First-principles data

Compound	Symmetry	System	Method	Remark	Result
GaNiW₄C₂	P6̄m2	keeping the V₄NiGaC₂ lattice	HSE12s	-	electronic density of states near the Fermi level (within about 0.2 eV) 0.544 states/eV per atom
Sn₂Ag₂LaSr	P3̄m1	keeping the SrLaAg₂Ge₂ lattice	r2SCAN meta-GGA	-	mean nearest-neighbor separation 2.838 Å; average distance from the Sn site to its 3 nearest neighbors 2.604 Å
ZnCdGe	Cmcm	-	DFT (PBEsol)	doubtful: the cell's symmetry or starting geometry may have kept it from a lower structure	formation enthalpy 0.19 eV/atom
KLaTi2O6	C2/m	+2% uniaxial strain along [010]	r2SCAN meta-GGA	-	calculated bandgap 3.98 eV
PdZr₆Sb	Pm3̄	keeping the Ti₆PdSb lattice	r2SCAN meta-GGA	-	EPC constant λ 0.331; electron mean free path at 300 K 5.819 nm
RhInNa₂Cl₆	R3	-	r2SCAN meta-GGA	-	magnetic moment per atom 0.20 Bohr magnetons per atom
LuLiS₂	P3̄m1	-	DFT (PBEsol)	without LO-TO splitting	highest phonon wavenumber at q = 0 (without LO–TO splitting) 366 cm^-1
Zr₂Hf	P6̄m2	-	AM05	-	basal-plane ρλ 11.56 10⁻¹⁶ Ω m²; ρλ product along [001] 13.65 10⁻¹⁶ Ω m²